the indium bismuth sulfide InBiS₄ (P2/c) was studied in MACE-MPA-0 (machine-learned potential), where its enthalpy of formation equals -0.20 eV per atom. Within MS-PBEl, Ti₂TaMo₃ intermetallic (P2/m) (remark: doubtful: it includes the strain energy of another functional's geometry) is found to have an enthalpy of formation of -0.07 eV per atom. Experimentally, MgGeO3 (phase not stated) has a formation enthalpy of -1208.3 kJ/mol (298 K). Within HSE06, magnesium metagermanate (R32) is found to have an enthalpy of formation of -2.19 eV per atom. the tungsten aluminum boride W₈Al₃B (P422) was studied in LAK (remark: doubtful: it includes the strain energy of another functional's geometry), where its enthalpy of formation equals 0.10 eV per atom. TiNbZn₂ intermetallic (P4/mmm) was studied in HSE06, where its enthalpy of formation equals -0.15 eV per atom. Rb₃K₂AgBiSb (R3m) was studied in r2SCAN+SOC, where its enthalpy of formation equals -0.49 eV per atom. the calcium molybdenum boride CaMoB₄ (P6/mmm) was studied in optB88-vdW, where its enthalpy of formation equals -0.38 eV per atom. the calcium gallium oxide Ca₃GaO (Pm3̄m) was studied in OFR2, where its enthalpy of formation equals -1.41 eV per atom. YScIn2N4 (Cm) was studied in vdW-DF2 (remark: doubtful: it includes the strain energy of another functional's geometry), where its enthalpy of formation equals -0.85 eV per atom. Ge2MgSe2Te (Immm) was studied in r2SCAN, where its enthalpy of formation equals -0.44 eV per atom. yttrium orthoniobate (Cmc2₁) was studied in HSE06, where its enthalpy of formation equals -3.21 eV per atom. Sn2S3Te (Pm) was studied in r2SCAN (remark: doubtful: it includes the strain energy of another functional's geometry), where its enthalpy of formation equals -0.37 eV per atom. Within r2SCAN, BaMgCu₂ intermetallic (R3̄m) is found to have an enthalpy of formation of -0.03 eV per atom. Within HSE06, VPd (P2/m) is found to have an enthalpy of formation of -0.23 eV per atom. Within PBEsol, Ti3Pt3Ge2Pb (I-4m2) is found to have an enthalpy of formation of -0.75 eV per atom. Within rSCAN, the scandium gallium aluminum nitride ScGa₂AlN₄ (P4̄m2) (remark: doubtful: it includes the strain energy of another functional's geometry) is found to have an enthalpy of formation of -1.12 eV per atom.